Calculated properties

With Boltzmann equation in the hybrid HSE06, we obtain for GeV2O6 [P-1, triclinic] a share of the lattice thermal conductivity that is tunnelling between modes at 300 K by the Boltzmann equation in HSE06 of 3.70 % and a mean width of the phonons, as a share of their frequency, at 300 K by the Boltzmann equation in HSE06 of 2.02 %.
Calculations on Cs2LiTaO4 [Cmc21, orthorhombic] with HSE06 yield a calculated band gap of 5.68 eV.
Calculations on Zr2Co2SnTe [P-4m2, tetragonal] with r2SCAN+rVV10 yield a formation energy of -0.67 eV per atom.
With r²SCAN, we obtain for the (10-11) surface of Cu2AuVSe4 [P31] (remark: may be polar) a surface energy of 0.51 J/m².
With r²SCAN, we obtain for Ta3BC2 [Cmcm, orthorhombic] a net magnetic moment of 0.00 μB per atom.
With r2SCAN, with independent particles, we obtain for PtB [P63/mmc] a film's extinction coefficient k at 193 nm of 2.22 and a film's refractive index n at 193 nm of 1.81.
With Boltzmann equation in r2SCAN+U, we obtain for Ba7Ca2Mn5O20 [C2, monoclinic] (temperature: 300) a mean width of the phonons, as a share of their frequency, at 300 K by the Boltzmann equation in r2SCAN+U of 5.27 % and a share of the lattice thermal conductivity that is tunnelling between modes at 300 K by the Boltzmann equation in r2SCAN+U of 45.85 %.
With phonons at Γ and the response to a field (r2SCAN+rVV10), we obtain for CdSbAs [I212121, orthorhombic] (temperature: 600, bands: hse06, carriers: electrons, doping: 19) a static permittivity, as AMSET was given it of 22.6 and a polar phonon's effective energy of 11 meV.
Calculations on Fe2Pt2O7 [P-1] with r2SCAN+U yield a density of 8.65 g/cm³.
With r2SCAN+rVV10, we obtain for Pd2P3S [C2/c, monoclinic] a bulk modulus of 89 GPa.
Calculations on Te8S [C2] with HSE06 yield a calculated least direct gap of 1.16 eV.
With GGA-PBEsol, we obtain for a (110)-oriented surface of TiTaRu2 [Fm-3m, cubic] a work function of 4.61 eV.
With r2SCAN, averaged at 300 K, over all directions, we obtain for Ba2PbTiO6 [P4mm] a mean hole mass of 1.57 mₑ.
Calculations on a (110)-oriented surface of schafarzikite-type MgSb2O4 with r²SCAN yield an ionization potential of 6.26 eV.
With r2SCAN+rVV10, we obtain for γ-lithium thiophosphate a shear modulus of 14 GPa and a Young's modulus of 38 GPa. In experiments on Li3PS4 (amorphous), the Young's modulus is 17 GPa (75Li2S-25P2S5 glass, approximate, compression stress-strain curve).
Calculations on NiMn2GeO6 [R3, rhombohedral] with r2SCAN+U yield a formation energy of -1.81 eV per atom.
Calculations on Li5AgB6C6 [R-3m, rhombohedral] with r²SCAN yield a density of 3.23 g/cm³, an energy above competing phases of 52 meV/atom and a cohesive energy of 5.53 eV/atom.
With r2SCAN+rVV10, we obtain for a (001)-oriented surface of (C2H6)(CH4)(HCl)2(PBrF2) [P1, triclinic] a surface energy of 0.07 J/m².
Calculations on Gd2W2O9 [P21/c, monoclinic] with HSE06 yield a calculated band gap of 4.74 eV.
Calculations on lutetium oxyselenide [P63/mmc, hexagonal] (temperature: 300) with r2SCAN+rVV10 yield a lattice thermal conductivity in its best direction at 300 K by the Boltzmann equation in r2SCAN of 17.61 W/(m K), a mean lattice thermal conductivity with one isotope of each element at 300 K by the Boltzmann equation in r2SCAN of 15.72 W/(m K), a share of the heat-carrying phonons' scattering that is by four-phonon collisions at 300 K by the Boltzmann equation in r2SCAN of 4.5 %, a free path beyond which half of the heat is carried at 300 K by the Boltzmann equation in r2SCAN of 45.4 nm, a lattice thermal conductivity along a at 300 K by the Boltzmann equation in r2SCAN of 17.61 W/(m K) and a lattice thermal conductivity along b at 300 K by the Boltzmann equation in r2SCAN of 17.61 W/(m K).
Calculations on MgZrTc4 [P63mc, hexagonal] with r²SCAN yield a bulk modulus of 207 GPa.
Calculations on a (11-24)-oriented surface of RbBaSb [P63/mmc, hexagonal] with r²SCAN yield a surface energy of 0.35 J/m².
With r²SCAN, we obtain for Ba2ZrNbO6 [Fm-3m] a net magnetic moment of 0.00 μB per atom.
Calculations on CsHgSbTe3 [Pmn21, orthorhombic] with r²SCAN yield a shear modulus of 6 GPa and a Young's modulus of 16 GPa.